Simulation summary

According to PBEsol+D3(BJ), Te substituting for Sb (next to 2 Al and 2 Ga) in Ga2AlAsSb2 in Cmc21 (25% Te) has a calculated highest occupied to lowest unoccupied eigenvalue gap of 0.000 eV.

At the PBE+D3(BJ) level, Pt3SSe5 in R3 (remark: doubtful: it relaxed to a cell whose proportions differ from the given one's by over 8%) shows a density of states within about 0.4 eV of the Fermi energy of 0.230 states/eV per atom.

At the PET-OMat-S (machine-learned potential) level, Ti2CrN3(001) surface in Immm (17.5 Å thick) shows a surface energy per unit area of 2.35 J m⁻².

According to PBEsol, a neutral missing B atom (v_B) (site 1 of 2) in beta-MoB2 in R-3m (calculated in a cell of 24 atoms) has a density of states within about 0.4 eV of the Fermi energy of 0.354 states/eV per atom.

According to PBEsol, the (100) surface of TiVO4 in I-4m2 (5.6 Å film) has a density of states within about 0.2 eV of the Fermi energy of 0.327 states/eV per atom, a spin polarization P close to the Fermi level of 81.77 % and a largest on-site spin moment of 0.798 Bohr magnetons.

At the PET-MAD-S 1.6 (machine-learned potential) level, Nb2GeSe(100) surface in Imm2 (3.4 Å thick) shows a surface energy per unit area of 1.44 J m⁻².

At the PBEsol level, a neutral Si vacancy (site 4 of 6) in SiGe in P1 (24-atom cell, Ge-rich) shows a formation enthalpy of 2.50 eV.

According to PBE, Al2AsSb(11-20) surface in P3m1 (6.3 Å thick) has an average nearest-neighbor distance ⟨dNN⟩ of 2.514 angstrom, an extent of the slab's atomic coordinates along the surface normal of 4.911 angstrom and a minimum atomic pair distance r_min of 2.438 angstrom.

According to r2SCAN+rVV10, IrPdSi2(010) surface in Pmn2_1 (10.8 Å thick) has a density of states within about 0.2 eV of the Fermi energy of 0.517 states/eV per atom.

According to rev-vdW-DF2, a sheet of rucklidgeite (PbBi2Te4) in R-3m (1 layer) has an electron affinity of 4.57 eV.

At the PBE level, substitutional Mn on the Fe site (Mn_Fe) in oP10-FeB4 (1 out of 8) shows a lattice parameter a of 4.525 angstrom, a b-axis lattice constant of 5.284 angstrom, a c-axis length of 3.007 angstrom, a mean distance between the dopant and its 12 nearest neighbours of 2.139 angstrom and an atomic volume change ΔΩ/Ω0 of 0.168 %.

According to PBE, the (110) surface of LaAlGe in I41md (7.7 Å film) has a density of states within about 0.2 eV of the Fermi energy of 0.524 states/eV per atom.